With PET-MAD-S 1.6+D3(BJ) (machine-learned potential), we obtain for Li2LaBiSe2S2 (space group P2/m) (remark: doubtful: the cell and its end members may not have kept one structure) an energy of mixing from Li2LaBiSe4 and Li2LaBiS4 in the P2/m structure of 16.49 meV/atom.